According to RPBE, self-diffusion of aluminum along the Σ5 (310)[001] symmetric tilt boundary in fcc aluminum (remark: the same calculation in r2SCAN missed its lab check) has an E_f(V_Al) of 0.54 eV and an aluminum self-interstitial formation energy of 0.36 eV.